Simulation summary

Al (Fm3̄m, cubic), sodium diffusion via vacancies, Al-site substitutional–vacancy pair, vacancy also on the Al site by DFT (r2SCAN) => μ(Na) at the transition state 0 Bohr magnetons, transition-state relaxation volume 10.0 Å3, minimum Na-Al distance at the transition state 2.83 Å
Ta2AlC (P63/mmc), added Na atom, having taken the site of one Al, which it pushed off by DFT (r2SCAN) => local magnetic moment on Na 0 Bohr magnetons, defect relaxation volume 15.6 Å3, nearest Na–Al separation 2.29 Å, nearest Na–Ta separation 2.62 Å
Zr (P6₃/mmc, hexagonal), sodium diffusion via vacancies, Zr-site substitutional–vacancy pair, vacancy also on the Zr site by DFT (r2SCAN) => Na magnetic moment in the lowest-energy configuration 0 Bohr magnetons, ground-state relaxation volume -7.7 Å3, nearest sodium-zirconium separation in the lowest-energy state 3.15 Å